Calculated properties

Within r²SCAN, Sc6In2N [Fm-3m] is found to have a rigidity modulus of 43 GPa and an E of 110 GPa.